{"formula": "K2PuBr4Cl2", "sg": "C2/m", "xc": "r2SCAN+U", "largest spin moment within a sphere [μB]": 3.91}
{"formula": "MgFeO3", "sg": "R-3", "xc": "r2SCAN+U", "largest spin moment within a sphere [μB]": 3.89}
{"formula": "KPdF3", "sg": "Pm-3m", "xc": "DFT (r2SCAN)", "largest spin moment within a sphere [μB]": 1.21}
{"formula": "RbMnZrF7", "sg": "Cmcm", "xc": "r2SCAN+U", "largest spin moment within a sphere [μB]": 4.30}
{"formula": "CaMn3Br8", "sg": "R-3m", "xc": "r2SCAN+U+rVV10", "largest spin moment within a sphere [μB]": 4.57}
{"formula": "BaCaLa2", "sg": "P4mm", "xc": "DFT (r2SCAN)", "largest spin moment within a sphere [μB]": 0.18}
{"formula": "Gd4B3C4", "sg": "P2/m", "xc": "DFT (r2SCAN)", "largest spin moment within a sphere [μB]": 6.96}
{"formula": "Ba2NiPt4Sb3", "sg": "P-4m2", "xc": "DFT (r2SCAN)", "largest spin moment within a sphere [μB]": 1.01}